Simulation summary

At the an optimally tuned hybrid (PBE-based) level, rutile germanium(IV) oxide shows a tuned short-range Fock exchange fraction α of 26.6 % and a position variance ⟨r²⟩ − ⟨r⟩² of the tuning Wannier function of 0.78 Å².
According to an optimally tuned hybrid (PBE-based), LuAlSnO5 (Pbam) has a tuned short-range Fock exchange fraction α of 28.8 % and a position variance ⟨r²⟩ − ⟨r⟩² of the tuning Wannier function of 1.10 Å².
At the an optimally tuned hybrid (PBE-based) level, rubidium bromate (R3m) shows a tuned short-range Fock exchange fraction α of 29.2 % and a position variance ⟨r²⟩ − ⟨r⟩² of the tuning Wannier function of 1.99 Å².
At the an optimally tuned hybrid (PBE-based) level, PbLuCuSe2S (Cmcm) shows a tuned short-range Fock exchange fraction α of 29.7 % and a position variance ⟨r²⟩ − ⟨r⟩² of the tuning Wannier function of 3.48 Å².
At the an optimally tuned hybrid (PBE-based) level, cubic caesium lead bromide shows a tuned short-range Fock exchange fraction α of 44.1 % and a position variance ⟨r²⟩ − ⟨r⟩² of the tuning Wannier function of 1.89 Å².
At the an optimally tuned hybrid (PBE-based) level, LiBiO2 (Ibam) shows a tuned short-range Fock exchange fraction α of 27.8 % and a position variance ⟨r²⟩ − ⟨r⟩² of the tuning Wannier function of 1.02 Å².
At the an optimally tuned hybrid (PBE-based) level, Ag4I3Br (Pm-3m) shows a tuned short-range Fock exchange fraction α of 35.6 % and a position variance ⟨r²⟩ − ⟨r⟩² of the tuning Wannier function of 2.52 Å².
According to an optimally tuned hybrid (PBE-based), CaSnN2 (R-3m) has a tuned short-range Fock exchange fraction α of 15.3 % and a position variance ⟨r²⟩ − ⟨r⟩² of the tuning Wannier function of 1.96 Å².
At the an optimally tuned hybrid (PBE-based) level, YCuS2 (P21/c) shows a tuned short-range Fock exchange fraction α of 29.0 % and a position variance ⟨r²⟩ − ⟨r⟩² of the tuning Wannier function of 2.30 Å².
At the an optimally tuned hybrid (PBE-based) level, BaSn2O3 (R-3m) shows a tuned short-range Fock exchange fraction α of 37.2 % and a position variance ⟨r²⟩ − ⟨r⟩² of the tuning Wannier function of 3.97 Å².
At the an optimally tuned hybrid (PBE-based) level, spinel HgAl2Se4 shows a tuned short-range Fock exchange fraction α of 32.4 % and a position variance ⟨r²⟩ − ⟨r⟩² of the tuning Wannier function of 2.40 Å².
At the an optimally tuned hybrid (PBE-based) level, CsZrBrCl6 (P-1) shows a tuned short-range Fock exchange fraction α of 44.1 % and a position variance ⟨r²⟩ − ⟨r⟩² of the tuning Wannier function of 1.45 Å².
According to an optimally tuned hybrid (PBE-based), PbPo(BO3)2 (R-3) has a tuned short-range Fock exchange fraction α of 26.0 % and a position variance ⟨r²⟩ − ⟨r⟩² of the tuning Wannier function of 0.95 Å².
At the an optimally tuned hybrid (PBE-based) level, LiGaSi2O6 (C2/c) shows a tuned short-range Fock exchange fraction α of 34.3 % and a position variance ⟨r²⟩ − ⟨r⟩² of the tuning Wannier function of 0.89 Å².
At the an optimally tuned hybrid (PBE-based) level, zinc phosphorus triselenide (P-31m) shows a tuned short-range Fock exchange fraction α of 31.0 % and a position variance ⟨r²⟩ − ⟨r⟩² of the tuning Wannier function of 2.33 Å².
At the an optimally tuned hybrid (PBE-based) level, Cs2CuSbCl6 (Fm-3m) shows a tuned short-range Fock exchange fraction α of 32.3 % and a position variance ⟨r²⟩ − ⟨r⟩² of the tuning Wannier function of 4.75 Å².
According to an optimally tuned hybrid (PBE-based), Sc2WO6 (P212121) has a tuned short-range Fock exchange fraction α of 23.6 % and a position variance ⟨r²⟩ − ⟨r⟩² of the tuning Wannier function of 1.13 Å².
At the an optimally tuned hybrid (PBE-based) level, Ca2InS2Br3 (C2/m) shows a tuned short-range Fock exchange fraction α of 28.9 % and a position variance ⟨r²⟩ − ⟨r⟩² of the tuning Wannier function of 2.05 Å².
At the an optimally tuned hybrid (PBE-based) level, Tl4SrV2O8 (I41/a) shows a tuned short-range Fock exchange fraction α of 19.5 % and a position variance ⟨r²⟩ − ⟨r⟩² of the tuning Wannier function of 4.46 Å².
At the an optimally tuned hybrid (PBE-based) level, Li2SrNb2O7 (I4/mmm) shows a tuned short-range Fock exchange fraction α of 22.5 % and a position variance ⟨r²⟩ − ⟨r⟩² of the tuning Wannier function of 1.25 Å².
According to an optimally tuned hybrid (PBE-based), KAu(SH)2 (C2) has a tuned short-range Fock exchange fraction α of 39.9 % and a position variance ⟨r²⟩ − ⟨r⟩² of the tuning Wannier function of 2.12 Å².
At the an optimally tuned hybrid (PBE-based) level, delafossite CuInO2 (R-3m) shows a tuned short-range Fock exchange fraction α of 26.7 % and a position variance ⟨r²⟩ − ⟨r⟩² of the tuning Wannier function of 1.08 Å².
At the an optimally tuned hybrid (PBE-based) level, defect chalcopyrite cadmium indium telluride (I-4) shows a tuned short-range Fock exchange fraction α of 30.2 % and a position variance ⟨r²⟩ − ⟨r⟩² of the tuning Wannier function of 3.56 Å².
According to an optimally tuned hybrid (PBE-based), BNT (R3) has a tuned short-range Fock exchange fraction α of 20.9 % and a position variance ⟨r²⟩ − ⟨r⟩² of the tuning Wannier function of 1.07 Å².